Simulation summary

InAl₂P₃ (Cc, monoclinic)
functional: DFT-r2SCAN
electron band mass: 0.36 m_0

ZrPdAl₂ (P4/mmm, tetragonal)
functional: DFT-r2SCAN
volume-specific absorption cross-section σ_abs/V of a small sphere in H₂O (400–700 nm): 17 μm²/μm³
volume-specific absorption cross-section σ_abs/V of a small sphere in H₂O (700–1350 nm): 5.5 μm²/μm³

BiSiTe3 (R-3)
functional: r2SCAN+rVV10
main component Vzz of the EFG tensor at Te: 31.1 ×10²¹ V/m²
ηQ(Te): 0.24

La₁₂AlGe₅ (Immm, orthorhombic)
functional: DFT-r2SCAN
plasma frequency ωp: 1.50 eV
vF,rms: 1.95 ×10⁵ m/s
ρ·λ: 46.4 ×10⁻¹⁶ Ω m²
ωp,min: 1.26 eV
largest principal plasma frequency: 1.64 eV
electrical resistivity times electron mean free path (ρ·λ) for transport along the best axis: 39.7 ×10⁻¹⁶ Ω m²